Compound; Case; Method; Remark; Result
a-Si3N4 surface bearing 4.3 NH2 groups and 4.3 NH groups per nm²; "reaction [C6H5O]* + HfCl4 → Cl* + [C6H5O]HfCl3 at a full inhibitor layer of phenol (bound by phenol → C6H5O* + H*; 1.7 per nm²), 1.16 nm² cell"; r²SCAN+rVV10; "one patch of a glass that a learned potential made; the slab has a lower form"; "d(Hf–O) of the reacting pair at the TS 2.18 angstrom; d(Cl–Si) of the reacting pair at the TS 2.29 angstrom; d(Hf–Cl) of the reacting pair at the TS 2.66 angstrom; d(O–Si) of the reacting pair at the TS 2.16 angstrom"
wurtzite CoO(0001) with 5.7 bridging OH per nm² (a model of cobalt's native oxide); "reaction HfCl4 → HfCl3* + Cl* at a full inhibitor layer of (dimethylamino)trimethylsilane (bound by SiMe3(NMe2) + H* → SiC3H9* + C2H7N; 2.8 per nm²), 1.40 nm² cell"; r²SCAN+rVV10; -; "d(Hf–O) of the reacting pair at the TS 3.20 angstrom; d(Cl–Co) of the reacting pair at the TS 2.79 angstrom; d(Hf–Cl) of the reacting pair at the TS 2.42 angstrom; d(O–Co) of the reacting pair at the TS 2.08 angstrom"
amorphous HfO2 surface bearing 6.7 OH groups per nm²; "reaction [C2H3O2]* + HfCpCl3 → Cl* + [C2H3O2]Hf(C5H5)Cl2* (HfCpCl3 = trichloro(cyclopentadienyl)hafnium) at a full inhibitor layer of acetic acid (bound by AcOH + OH* → C2H3O2* + H2O; 6.7 per nm²), less one molecule per cell,, 1.19 nm² cell"; r²SCAN+rVV10; "an unconfirmed saddle; one patch of a glass that a learned potential made; other bonds change too"; "shorter reacting Hf–O bond distance at the saddle point 2.20 angstrom; longer of the two Hf-O distances involved in the reaction at the transition state 2.88 angstrom; shorter reacting Cl–Hf bond distance at the saddle point 2.57 angstrom; longer of the two Cl-Hf distances involved in the reaction at the transition state 3.09 angstrom"
Cu2O(100) model of the Cu native oxide, with 5.6 bridging OH sites per nm²; "reaction O-[C6H11]* + HfCl4 → O-HfCl3* + [C6H11]Cl at a full inhibitor layer of 3-hexyne (bound by hexyne + H* → C6H11*; 2.8 per nm²), 1.43 nm² cell"; r²SCAN+rVV10; an unconfirmed saddle; "d(Hf–O) of the reacting pair at the TS 1.91 angstrom; d(C–O) of the reacting pair at the TS 2.23 angstrom; d(Hf–Cl) of the reacting pair at the TS 3.53 angstrom"